DFT results

Calculations on Nb-site Pb (Pb_Nb) in NbTe4 [No. 15] (1 in every 6 substituted) with hybrid DFT (HSE06) yield a calculated gap between filled and empty levels of 0.000 eV.

With hybrid DFT (HSE06), we obtain for Te-site Sb (Sb_Te) (site 3 of 4) in Hg3SeTe2 [No. 156] (1 in every 16 substituted) a calculated gap between filled and empty levels of 0.000 eV.

Calculations on Zr substituting for Al (13-fold site) in Fe3Al2Si3 [P-1] (1 in 8) with r2SCAN+rVV10 (remark: doubtful) yield a calculated gap between filled and empty levels of 0.198 eV.

With rev-vdW-DF2, we obtain for Pt-site In (In_Pt) (site 3 of 5) in Pt5S4Se5Te [No. 156] (1 in every 15 substituted) a calculated gap between filled and empty levels of 0.000 eV.